{"formula": "Sr2ZnTeO6", "sg": "C2/m", "case": "Cl substituting for O (5-fold site), 1 in 24", "xc": "r2SCAN", "substitution energy E_sub [eV]": 3.40}
{"formula": "S4SiTl4", "sg": "Cc", "case": "mercury on the thallium site (Hg_Tl) (site 1 of 4), 1 out of 16", "xc": "r2SCAN+rVV10", "remark": "doubtful: it includes the strain energy of another functional's geometry", "substitution energy E_sub [eV]": 1.40}